Y2RhSi in Amm2; DFT-PBEsol; B_0 93 GPa
Ta2Ti3Ge in R-3m; DFT-PBEsol (remark: without LO-TO splitting); highest optical phonon frequency at Γ 375 cm-1
MgYPd2 in P4/mmm; DFT-PBEsol; B_0 100 GPa
ordered Cd0.125Hg0.125Zn0.75Se in P3m1; DFT (r2SCAN) (remark: without LO-TO splitting); highest optical phonon frequency at Γ 243 cm-1
TiTaSi2 in Pmc2_1; DFT-PBEsol; V/N 14.7 Å³/atom
In3Al2P2Sb3 in R3m, on the lattice of In3Ga2P2Sb3; DFT (r2SCAN) (remark: without LO-TO splitting); highest optical phonon frequency at Γ 344 cm-1
TiNbMn2 in P4/mmm; rev-vdW-DF2; V/N 13.6 Å³/atom
ordered Sn0.25Si0.25Ge0.5 in Pmm2; LAK; calculated electronic band gap 0.00 eV
ordered Sr0.5Ca0.5FBr in P-1; SevenNet-0 (machine-learned potential); G_VRH 8.72 GPa; E_Hill 23.11 GPa; Voigt-Reuss-Hill Poisson ratio ν_VRH 0.325; longitudinal sound velocity v_l (polycrystalline) 3.178 km/s; transverse wave speed c_T in a polycrystalline solid 1.617 km/s; Debye temperature Θ_D from the average sound velocity 179.8 K
TaRh2 in Cmcm; DFT (r2SCAN); V/N 15.0 Å³/atom
FeCo3Ga4 in P4/mmm; DFT (LDA); calculated electronic band gap 0.00 eV
LaHTeSe in Pm; WC; E_form -1.03 eV atom⁻¹